Simulation summary

[DFT-r2SCAN] calcium scandium titanium oxide CaSc₂TiO₆ in R3, #146: u_rms,∥c(O, 298 K) = 0.080 Å, rms displacement of O perpendicular to c at 298 K = 0.076 Å
[r²SCAN+U] NiP₂O₆ in C2/c, #15: root-mean-square displacement of nickel atoms along a at 298 K = 0.067 Å, square root of the b-axis mean-square displacement of Ni at 298 K = 0.072 Å, u_rms,∥c(Ni, 298 K) = 0.071 Å, root-mean-square displacement of phosphorus atoms along a at 298 K = 0.064 Å, square root of the b-axis mean-square displacement of P at 298 K = 0.071 Å, u_rms,∥c(P, 298 K) = 0.060 Å
[DFT-r2SCAN] sodium sulfide NaS₂ in I4̄2d, #122: u_rms,∥c(Na, 298 K) = 0.191 Å, rms displacement of Na perpendicular to c at 298 K = 0.180 Å, u_rms,∥c(S, 298 K) = 0.156 Å, rms displacement of S perpendicular to c at 298 K = 0.153 Å
[r²SCAN+U] calcium iron oxide CaFe₄O₆ in Cmcm, #63: root-mean-square displacement of calcium atoms along a at 298 K = 0.064 Å, square root of the b-axis mean-square displacement of Ca at 298 K = 0.081 Å, u_rms,∥c(Ca, 298 K) = 0.092 Å, root-mean-square displacement of iron atoms along a at 298 K = 0.070 Å, square root of the b-axis mean-square displacement of Fe at 298 K = 0.072 Å, u_rms,∥c(Fe, 298 K) = 0.072 Å
[DFT-r2SCAN] RbCr5Se8 in C2/m: root-mean-square displacement of selenium atoms along a at 298 K = 0.086 Å, square root of the b-axis mean-square displacement of Se at 298 K = 0.082 Å, u_rms,∥c(Se, 298 K) = 0.089 Å
[DFT-r2SCAN] Sr2TiO3F2 in P4/nmm: u_rms,∥c(F, 298 K) = 0.107 Å, rms displacement of F perpendicular to c at 298 K = 0.119 Å
[DFT-r2SCAN] gamma-BaP₂O₆: root-mean-square displacement of oxygen atoms along a at 298 K = 0.122 Å, square root of the b-axis mean-square displacement of O at 298 K = 0.108 Å, u_rms,∥c(O, 298 K) = 0.123 Å
[DFT-r2SCAN] BiZn2O2(PO4) in Pnma: root-mean-square displacement of bismuth atoms along a at 298 K = 0.077 Å, square root of the b-axis mean-square displacement of Bi at 298 K = 0.081 Å, u_rms,∥c(Bi, 298 K) = 0.082 Å, root-mean-square displacement of zinc atoms along a at 298 K = 0.091 Å, square root of the b-axis mean-square displacement of Zn at 298 K = 0.086 Å, u_rms,∥c(Zn, 298 K) = 0.076 Å
[r²SCAN+U] BaV6O11 in Cmcm: root-mean-square displacement of barium atoms along a at 298 K = 0.070 Å, square root of the b-axis mean-square displacement of Ba at 298 K = 0.073 Å, u_rms,∥c(Ba, 298 K) = 0.073 Å, root-mean-square displacement of vanadium atoms along a at 298 K = 0.061 Å, square root of the b-axis mean-square displacement of V at 298 K = 0.070 Å, u_rms,∥c(V, 298 K) = 0.068 Å
[DFT-r2SCAN] barium titanium tin oxide Ba₃TiSn₂O₉ in P3̄m1, #164: u_rms,∥c(Ba, 298 K) = 0.072 Å, rms displacement of Ba perpendicular to c at 298 K = 0.072 Å, u_rms,∥c(Ti, 298 K) = 0.062 Å, rms displacement of Ti perpendicular to c at 298 K = 0.061 Å, u_rms,∥c(Sn, 298 K) = 0.049 Å, rms displacement of Sn perpendicular to c at 298 K = 0.050 Å
[r²SCAN+U] V₂Si₄O₁₁ in P1̄, #2: root-mean-square displacement of oxygen atoms along a at 298 K = 0.092 Å, square root of the b-axis mean-square displacement of O at 298 K = 0.091 Å, u_rms,∥c(O, 298 K) = 0.090 Å
[r²SCAN+U] CuMnO2 in C2/m: root-mean-square displacement of copper atoms along a at 298 K = 0.142 Å, square root of the b-axis mean-square displacement of Cu at 298 K = 0.117 Å, u_rms,∥c(Cu, 298 K) = 0.072 Å, root-mean-square displacement of manganese atoms along a at 298 K = 0.077 Å, square root of the b-axis mean-square displacement of Mn at 298 K = 0.062 Å, u_rms,∥c(Mn, 298 K) = 0.072 Å
[r²SCAN+rVV10] P-Cu₂WS₄: u_rms,∥c(Cu, 298 K) = 0.152 Å, rms displacement of Cu perpendicular to c at 298 K = 0.110 Å, u_rms,∥c(W, 298 K) = 0.117 Å, rms displacement of W perpendicular to c at 298 K = 0.079 Å, u_rms,∥c(S, 298 K) = 0.130 Å, rms displacement of S perpendicular to c at 298 K = 0.108 Å
[DFT-r2SCAN] Cu₂FeSiSe₄ in I4̄2m, #121: u_rms,∥c(Se, 298 K) = 0.097 Å, rms displacement of Se perpendicular to c at 298 K = 0.098 Å
[DFT-r2SCAN] strontium indium fluoride SrInF₅ in C2/c, #15: root-mean-square displacement of fluorine atoms along a at 298 K = 0.169 Å, square root of the b-axis mean-square displacement of F at 298 K = 0.166 Å, u_rms,∥c(F, 298 K) = 0.175 Å
[DFT-r2SCAN] Na₄OBr₂ in I4/mmm, #139: u_rms,∥c(Na, 298 K) = 0.153 Å, rms displacement of Na perpendicular to c at 298 K = 0.163 Å, u_rms,∥c(O, 298 K) = 0.115 Å, rms displacement of O perpendicular to c at 298 K = 0.100 Å, u_rms,∥c(Br, 298 K) = 0.128 Å, rms displacement of Br perpendicular to c at 298 K = 0.147 Å
[r²SCAN+U] calcium cobalt fluoride CaCoF₆ in R3̄, #148: u_rms,∥c(Ca, 298 K) = 0.122 Å, rms displacement of Ca perpendicular to c at 298 K = 0.136 Å, u_rms,∥c(Co, 298 K) = 0.098 Å, rms displacement of Co perpendicular to c at 298 K = 0.113 Å, u_rms,∥c(F, 298 K) = 0.156 Å, rms displacement of F perpendicular to c at 298 K = 0.157 Å
[r²SCAN+U] K₅NaCe₂(SO₄)₆ in C2/m, #12: root-mean-square displacement of cerium atoms along a at 298 K = 0.090 Å, square root of the b-axis mean-square displacement of Ce at 298 K = 0.086 Å, u_rms,∥c(Ce, 298 K) = 0.087 Å, root-mean-square displacement of sulfur atoms along a at 298 K = 0.091 Å, square root of the b-axis mean-square displacement of S at 298 K = 0.090 Å, u_rms,∥c(S, 298 K) = 0.101 Å
[DFT-r2SCAN] Sr₂Ag(PO₄)₂ in C2/m, #12: root-mean-square displacement of silver atoms along a at 298 K = 0.086 Å, square root of the b-axis mean-square displacement of Ag at 298 K = 0.081 Å, u_rms,∥c(Ag, 298 K) = 0.115 Å, root-mean-square displacement of strontium atoms along a at 298 K = 0.091 Å, square root of the b-axis mean-square displacement of Sr at 298 K = 0.110 Å, u_rms,∥c(Sr, 298 K) = 0.092 Å
[DFT-r2SCAN] Ni₂GaSe₂S in Cc, #9: root-mean-square displacement of nickel atoms along a at 298 K = 0.102 Å, square root of the b-axis mean-square displacement of Ni at 298 K = 0.118 Å, u_rms,∥c(Ni, 298 K) = 0.106 Å, root-mean-square displacement of gallium atoms along a at 298 K = 0.104 Å, square root of the b-axis mean-square displacement of Ga at 298 K = 0.098 Å, u_rms,∥c(Ga, 298 K) = 0.100 Å
[DFT-r2SCAN] MgSiTeO6 in P-31c: u_rms,∥c(Mg, 298 K) = 0.074 Å, rms displacement of Mg perpendicular to c at 298 K = 0.077 Å, u_rms,∥c(Si, 298 K) = 0.065 Å, rms displacement of Si perpendicular to c at 298 K = 0.054 Å, u_rms,∥c(Te, 298 K) = 0.060 Å, rms displacement of Te perpendicular to c at 298 K = 0.047 Å
[r²SCAN+rVV10] barium erbium copper selenide BaErCuSe₃ in Cmcm, #63: root-mean-square displacement of copper atoms along a at 298 K = 0.127 Å, square root of the b-axis mean-square displacement of Cu at 298 K = 0.117 Å, u_rms,∥c(Cu, 298 K) = 0.114 Å, root-mean-square displacement of selenium atoms along a at 298 K = 0.088 Å, square root of the b-axis mean-square displacement of Se at 298 K = 0.093 Å, u_rms,∥c(Se, 298 K) = 0.091 Å
[r²SCAN+U] bismuth iron oxide Bi₁₂FeO₂₀ in I222, #23: root-mean-square displacement of bismuth atoms along a at 298 K = 0.100 Å, square root of the b-axis mean-square displacement of Bi at 298 K = 0.100 Å, u_rms,∥c(Bi, 298 K) = 0.099 Å, root-mean-square displacement of iron atoms along a at 298 K = 0.095 Å, square root of the b-axis mean-square displacement of Fe at 298 K = 0.088 Å, u_rms,∥c(Fe, 298 K) = 0.085 Å
[r²SCAN+rVV10] Ba6PdSe5 in C2/m: root-mean-square displacement of selenium atoms along a at 298 K = 0.110 Å, square root of the b-axis mean-square displacement of Se at 298 K = 0.110 Å, u_rms,∥c(Se, 298 K) = 0.110 Å
[r²SCAN+rVV10] LaY2ScSe6 in R3: u_rms,∥c(La, 298 K) = 0.119 Å, rms displacement of La perpendicular to c at 298 K = 0.111 Å, u_rms,∥c(Y, 298 K) = 0.107 Å, rms displacement of Y perpendicular to c at 298 K = 0.101 Å, u_rms,∥c(Sc, 298 K) = 0.107 Å, rms displacement of Sc perpendicular to c at 298 K = 0.103 Å
[r²SCAN+U] rutile-type NiF₂: u_rms,∥c(Ni, 298 K) = 0.067 Å, rms displacement of Ni perpendicular to c at 298 K = 0.074 Å, u_rms,∥c(F, 298 K) = 0.083 Å, rms displacement of F perpendicular to c at 298 K = 0.101 Å
[r²SCAN+U] nickel manganese tin oxide Ni₂MnSnO₆ in R3, #146: u_rms,∥c(Ni, 298 K) = 0.064 Å, rms displacement of Ni perpendicular to c at 298 K = 0.060 Å, u_rms,∥c(Mn, 298 K) = 0.053 Å, rms displacement of Mn perpendicular to c at 298 K = 0.051 Å, u_rms,∥c(Sn, 298 K) = 0.055 Å, rms displacement of Sn perpendicular to c at 298 K = 0.053 Å
[r²SCAN+U] chromium niobium oxide CrNbO₄ in C2/m, #12: root-mean-square displacement of oxygen atoms along a at 298 K = 0.079 Å, square root of the b-axis mean-square displacement of O at 298 K = 0.081 Å, u_rms,∥c(O, 298 K) = 0.076 Å
[DFT-r2SCAN] layered perovskite Rb₂MgF₄: u_rms,∥c(Rb, 298 K) = 0.110 Å, rms displacement of Rb perpendicular to c at 298 K = 0.112 Å, u_rms,∥c(Mg, 298 K) = 0.092 Å, rms displacement of Mg perpendicular to c at 298 K = 0.086 Å, u_rms,∥c(F, 298 K) = 0.111 Å, rms displacement of F perpendicular to c at 298 K = 0.112 Å
[r²SCAN+rVV10] C₄H₁₂O₁₄P₂Zn in P1̄, #2: root-mean-square displacement of carbon atoms along a at 298 K = 0.138 Å, square root of the b-axis mean-square displacement of C at 298 K = 0.146 Å, u_rms,∥c(C, 298 K) = 0.131 Å, root-mean-square displacement of phosphorus atoms along a at 298 K = 0.099 Å, square root of the b-axis mean-square displacement of P at 298 K = 0.092 Å, u_rms,∥c(P, 298 K) = 0.114 Å
[DFT-r2SCAN] LaZrF7 in P21: root-mean-square displacement of fluorine atoms along a at 298 K = 0.162 Å, square root of the b-axis mean-square displacement of F at 298 K = 0.169 Å, u_rms,∥c(F, 298 K) = 0.137 Å
[r²SCAN+U] barium yttrium manganese oxide Ba₄YMn₃O₁₂ in R3̄m, #166: u_rms,∥c(Ba, 298 K) = 0.104 Å, rms displacement of Ba perpendicular to c at 298 K = 0.087 Å, u_rms,∥c(Y, 298 K) = 0.065 Å, rms displacement of Y perpendicular to c at 298 K = 0.068 Å, u_rms,∥c(Mn, 298 K) = 0.069 Å, rms displacement of Mn perpendicular to c at 298 K = 0.066 Å